Simulation summary

| Crystal | Space group | Case | Theory | Remark | Specific surface energy [J m-2] |
|---|---|---|---|---|---|
| Sr2AgZn | Amm2 | (010) surface, 4.5 Å film | r2SCAN | - | 0.6 |
| Pt<sub>5</sub>Sn (100) surface | C2/m | 12.5 Å thick | HSE06 | doubtful: it includes the strain energy of another functional's geometry | 1.8 |
| TiVAl<sub>2</sub> (110) surface | P4/mmm | 5.8 Å thick | r2SCAN | doubtful | 1.7 |
| ScHfTi<sub>2</sub>Sb<sub>2</sub> (100) surface | I4mm | 3.9 Å thick | SevenNet-l3i5 (machine-learned potential) | - | 1.1 |
| SrRuSi<sub>2</sub> (100) surface | P2<sub>1</sub>/m | 9.0 Å thick | PBEsol | - | 1.1 |
| ruthenium monoboride (RuB) | P6<sub>3</sub>/mmc | (10-10)-oriented surface, 12.3 Å thick | HSE12s | doubtful: it includes the strain energy of another functional's geometry | 2.4 |
| Sc3AgIn2 | P-3m1 | (10-10) surface, 8.5 Å film | LDA | doubtful: it includes the strain energy of another functional's geometry | 1.4 |
| MgY<sub>2</sub>GeO<sub>6</sub> (11-20) surface | R-3 | 8.1 Å thick | r²SCAN+rVV10 | - | 1.5 |
| GaAlAsSb (11-20) surface | R3m | 8.4 Å thick | HSE03 | doubtful: it includes the strain energy of another functional's geometry | 0.6 |
| rubidium tin trichloride (RbSnCl<sub>3</sub>) | P2<sub>1</sub>/m | (100)-oriented surface, 10.9 Å thick | OFR2 | - | 0.2 |
| TiFe<sub>3</sub>Al<sub>2</sub> (101) surface | P4/mmm | 10.9 Å thick | EAM (force field) | - | 1.6 |
| MnIrCoAl (110) surface | F-43m | 6.2 Å thick | PBEsol | - | 2.5 |
| PdNi<sub>5</sub> (10-10) surface | P-62m | 11.3 Å thick | LDA | doubtful: it includes the strain energy of another functional's geometry | 3.1 |
| Rh3Sn4 | R-3m | (10-11) surface, 10.5 Å film | PBEsol | - | 1.1 |
| Sc<sub>4</sub>PtNi<sub>3</sub> (11-20) surface | R-3m | 8.9 Å thick | r2SCAN | - | 1.4 |
| Sc4ZrAg | P4/mmm | (110) surface, 9.0 Å film | PBEsol | - | 1.3 |
| La<sub>6</sub>In<sub>2</sub>N (111) surface | Fm-3m | 17.5 Å thick | mBEEF | doubtful: it includes the strain energy of another functional's geometry | 0.7 |
| HfPdAs (10-10) surface | P-62m | 23.0 Å thick | MS-B86bl | doubtful: it includes the strain energy of another functional's geometry | 1.6 |
| K2HgTe2 | C2/m | (010) surface, 10.6 Å film | HISS | doubtful: it includes the strain energy of another functional's geometry | 0.1 |
| Cu<sub>2</sub>InAlS<sub>4</sub> (100) surface | I-42m | 10.8 Å thick | PBEsol | - | 0.9 |
| Pd<sub>2</sub>P (110) surface | Cmc2<sub>1</sub> | 7.9 Å thick | rev-vdW-DF2 | doubtful: it includes the strain energy of another functional's geometry | 1.3 |
| HfZrAuAg (110) surface | P4mm | 12.2 Å thick | r²SCAN+SOC | - | 1.6 |
| InGaSSe (100) surface | P2/m | 9.4 Å thick | LDA | doubtful: it includes the strain energy of another functional's geometry | 0.5 |
| CsKS (100) surface | P4/nmm | 7.6 Å thick | HSE06 | - | 0.2 |